ωB97M-V/C-PCM//B3LYP-D4 with no outer waters and a literature proton hydration energy run on reaction [Ce(H3SiO4)(H2O)7]³⁺ ⇌ [Ce(H3SiO4)(OH)(H2O)6]²⁺ + H⁺ in aqueous solution, ligand, in any protonation state: silicate (remark: the same calculation in ωB97M-V/SMD missed its lab check) finished: pK_a at 25 °C = -12.4
PBE0-D3(BJ)/SMD//B3LYP-D4 with no outer waters and a literature proton hydration energy run on formation of the [Ag(C3H2O4)(H2O)2]⁻ anion by H⁺ release from aqueous [Ag(C3H3O4)(H2O)2], ligand, in any protonation state: malonate (remark: the same calculation in ωB97M-V/SMD missed its lab check; the method's mean absolute error on like measurements is 4.1 log units) finished: pK_a at 25 °C = 10.6
r²SCAN-D4/SMD//B3LYP-D4 with 12 explicit outer waters run on aqueous-phase deprotonation reaction [Bi(C2HO4)(H2O)6]²⁺ → [Bi(C2O4)(H2O)6]⁺ + H⁺, ligand, in any protonation state: oxalate (remark: the same calculation in ωB97M-V/SMD missed its lab check; the method's mean absolute error on like measurements is 2.6 log units) finished: pK_a at 25 °C = -4.2
ωB97M-V/SMD//B3LYP-D4 with 12 explicit outer waters plus a DLPNO-CCSD(T) correction found without them run on aqueous-phase deprotonation reaction [Pt(C3H4N2)(H2O)3]²⁺ → [Pt(C3H4N2)(OH)(H2O)2]⁺ + H⁺, ligand, in any protonation state: pyrazole (remark: the same calculation in ωB97M-V/SMD missed its lab check; the method's mean absolute error on like measurements is 1.9 log units) finished: pK_a at 25 °C = 3.7
r²SCAN-D4/SMD//B3LYP-D4 with 12 explicit outer waters run on reaction [Ti(NH3)(H2O)5]³⁺ ⇌ [Ti(NH3)(OH)(H2O)4]²⁺ + H⁺ in aqueous solution (remark: the same calculation in ωB97M-V/SMD missed its lab check; the method's mean absolute error on like measurements is 2.6 log units) finished: pK_a at 25 °C = -2.1
PBE0-D3(BJ)/SMD//B3LYP-D4 with no outer waters and a literature proton hydration energy run on aqueous acid–base equilibrium [Sn(C2O4)(H2O)2] ⇌ [Sn(C2O4)(OH)]⁻ + H⁺ + H2O, ligand, in any protonation state: oxalate (remark: the same calculation in ωB97M-V/SMD missed its lab check; the method's mean absolute error on like measurements is 4.1 log units) finished: pK_a at 25 °C = 4.3
r²SCAN-D4/SMD//B3LYP-D4 with 12 explicit outer waters run on formation of the [Au(C3H3O4)(OH)]⁻ anion by H⁺ release from aqueous [Au(C3H3O4)(H2O)], ligand, in any protonation state: malonate (remark: the same calculation in ωB97M-V/SMD missed its lab check; the method's mean absolute error on like measurements is 2.6 log units) finished: pK_a at 25 °C = 3.7
ωB97M-V/C-PCM//B3LYP-D4 with no outer waters and a literature proton hydration energy run on aqueous-phase deprotonation reaction [Al(C2H4NO2)(H2O)4]²⁺ → [Al(C2H4NO2)(OH)(H2O)3]⁺ + H⁺, ligand, in any protonation state: glycinate (remark: the same calculation in ωB97M-V/SMD missed its lab check) finished: pK_a at 25 °C = -6.0
r²SCAN-D4/SMD//B3LYP-D4 with 12 explicit outer waters run on formation of the [Sn(SO4)(OH)(H2O)2]⁻ anion by H⁺ release from aqueous [Sn(SO4)(H2O)3], ligand, in any protonation state: sulfate (remark: the same calculation in ωB97M-V/SMD missed its lab check; the method's mean absolute error on like measurements is 2.6 log units) finished: pK_a at 25 °C = 1.5
PBE0-D3(BJ)/SMD//B3LYP-D4 with 12 explicit outer waters run on formation of the [Mg(SO4)(OH)(H2O)4]⁻ anion by H⁺ release from aqueous [Mg(SO4)(H2O)5], ligand, in any protonation state: sulfate (remark: the same calculation in ωB97M-V/SMD missed its lab check; the method's mean absolute error on like measurements is 2.2 log units) finished: pK_a at 25 °C = 9.5
ωB97M-V/SMD//B3LYP-D4 with 12 explicit outer waters run on reaction [In(C3H4N2)2(H2O)4]³⁺ ⇌ [In(C3H4N2)2(OH)(H2O)3]²⁺ + H⁺ in aqueous solution, ligand, in any protonation state: pyrazole (remark: this method missed its lab check; the method's mean absolute error on like measurements is 1.6 log units) finished: pK_a at 25 °C = 1.9, standard-state reaction Gibbs free energy (25 °C) = 10.9 kJ mol⁻¹
r²SCAN-D4/SMD//B3LYP-D4 with no outer waters and a literature proton hydration energy run on formation of neutral [Mn(C5H7O2)(OH)(H2O)2] plus H2O and H⁺ from the [Mn(C5H7O2)(H2O)4]⁺ cation in water, ligand, in any protonation state: acetylacetonate (remark: the same calculation in ωB97M-V/SMD missed its lab check; the method's mean absolute error on like measurements is 4.0 log units) finished: pK_a at 25 °C = 12.0